Computed values

1. calcium nickel phosphide (CaNi<sub>2</sub>P<sub>2</sub>) (space group I4/mmm): PBEsol volume 13.8 Å³ per atom